Calculated properties

- τ-boride Co₂₁V₂B₆: r²SCAN (remark: the crystal is unstable) exothermicity of reaction with solid S 2.14 eV per S atom
- Sn₂Co₂₁B₆ (space group Fm3̄m): r²SCAN (remark: the crystal is unstable) exothermicity of reaction with solid S 1.64 eV per S atom